triclinic GaHg2CuTe2S2 (P1); GAM; ΔH_mix relative to CuHg2GaTe4 (I-4) and CuHg2GaS4 (I-4): 23.91 meV atom⁻¹